Compound & Space group & Theory & Atomic volume [Å³/atom] \\
\hline
NiPd & P-6m2 & r2SCAN & 13.1 \\